Q: What does HSE06 hybrid DFT give for zircon-type AsHoO4 (remark: 4f levels left out)?
A: The calculated band gap is 6.13 eV.

Task: estimate the phonons alone in r²SCAN, at 300 K result for AsS3Y4 [Pm-3m, no. 221] (spin-orbit: if heavy).
Answer: phonon-limited resistivity at 300 K in r2SCAN, with any correction for spin-orbit coupling 23.34 μΩ cm and mean free path of electrons at 300 K in r2SCAN, with any correction for spin-orbit coupling 5.8 nm

Q: What does r2SCAN meta-GGA give for the (105) face of CaCe2N4Th [I4/mmm, no. 139]?
A: The work function is 1.65 eV.

Q: What does r2SCAN meta-GGA give for the (001) face of Ba2O7U2 [Imma, no. 74]?
A: The surface energy is 1.13 J/m2.

Task: estimate the r2SCAN meta-GGA result for AsCaNaO4 [Pnma, no. 62].
Answer: density 3.38 g/cm³, energy above competing phases -47 meV/atom and cohesive energy 4.76 eV/atom

Task: estimate the r2SCAN meta-GGA result for MnGa2O4 [Fd-3m].
Answer: shear modulus 69 GPa and Young's modulus 183 GPa

Task: estimate the r²SCAN, with independent particles result for Ni3Pt2B2 [C2/m].
Answer: film's extinction coefficient k at 365 nm 2.29 and film's refractive index n at 365 nm 2.16

Task: estimate the r2SCAN meta-GGA result for the (110) face of Ca2Nb2O7 [C2/m, no. 12].
Answer: surface energy 0.79 J/m2

Task: estimate the r2SCAN meta-GGA result for CdRuO4 [P2/c].
Answer: free path beyond which half of the heat is carried at 300 K by the Boltzmann equation in r2SCAN 4.6 nm and share of the heat-carrying phonons' scattering that is by four-phonon collisions at 300 K by the Boltzmann equation in r2SCAN 8.0 %

Q: What does Kwant, on bands from HSE06 with spin-orbit coupling give for olivine-type GeInLiO4 (remark: or more)?
A: The tunnelling resistance at zero bias is 5 log₁₀ of Ω cm².

Q: What does isotropic Eliashberg theory in r²SCAN give for TiGa2 [I41/amd]?
A: The superconducting temperature by isotropic Eliashberg theory in r2SCAN, with any correction for spin-orbit coupling is 0.0 K.

Q: What does r²SCAN+DMFT at 600 K with a fixed double counting, paramagnetic, with an assumed rate for phonons give for Fe8Ni [I4/mmm]?
A: The resistivity at 600 K by DMFT is 69 μΩ cm and the Seebeck coefficient at 600 K by DMFT is 0.0 μV/K.

Q: What does Meep, on r²SCAN+U with the gap of HSE06 give for FeNd3O6 [Cmc2_1, no. 36]?
A: The wire-grid extinction ratio at 248 nm is 5.1 dB and the wire-grid transmittance at 248 nm is 83 %.

Task: estimate the r²SCAN+U result for SrMgV(PO4)2 [P-1].
Answer: density 3.74 g/cm³ and energy above competing phases 19 meV/atom

Task: estimate the r2SCAN meta-GGA result for AsC2Sc4 [Cmcm, no. 63] (remark: the magnetic order is undecided).
Answer: largest atomic moment 0.17 μB, magnetisation 0.00 T, size of the spin polarisation at Fermi level 0.00 % and lead of parallel spins over the best other order -3 meV per magnetic atom

Task: estimate the rev-vdW-DF2 result for AsTe2 [C2, no. 5].
Answer: density 6.11 g/cm³, energy above competing phases 49 meV/atom and states at Fermi level 0.30 per eV per atom

Task: estimate the r²SCAN+rVV10 result for Hg2CdSe2S [Cmc21].
Answer: formation energy -0.39 eV/atom

Task: estimate the r²SCAN+U result for NaNi2IO6 [R3].
Answer: volume 11.1 Å³/atom

Q: What does r2SCAN meta-GGA give for the (20-23) face of C14 Cr2Ta (NM calculation)?
A: The surface energy is 3.60 J/m2.

Q: What does G0W0 from r²SCAN give for Pt2YZn4 [P4_2/mnm, no. 136]?
A: The lifetime of electrons at 2 eV by G0W0 is 7.3 fs, the inelastic mean free path of electrons at 2 eV by G0W0 is 2.8 nm, the inelastic mean free path of electrons at 5 eV by G0W0 is 0.9 nm, the lifetime of holes at 2 eV by G0W0 is 8.2 fs and the inelastic mean free path of holes at 2 eV by G0W0 is 4.4 nm.

Q: What does r2SCAN meta-GGA give for GdIn7Pt2 [I4/mmm, no. 139]?
A: The density is 9.78 g/cm³, the energy above competing phases is -13 meV/atom, the cohesive energy is 3.81 eV/atom and the states at Fermi level is 0.29 per eV per atom.

Task: estimate the r²SCAN+rVV10 result for the (001) face of In3SbTe3 [Cm, no. 8] (remark: may be polar).
Answer: surface energy 0.49 J/m2

Q: What does Meep, on r²SCAN+rVV10 give for PrAg2Sn2 [I4/mmm]?
A: The wire-grid extinction ratio at 248 nm is 25.0 dB and the wire-grid transmittance at 248 nm is 50 %.

Task: estimate the r2SCAN meta-GGA result for AuSb [P6_3/mmc, no. 194].
Answer: shear modulus 18 GPa and Young's modulus 51 GPa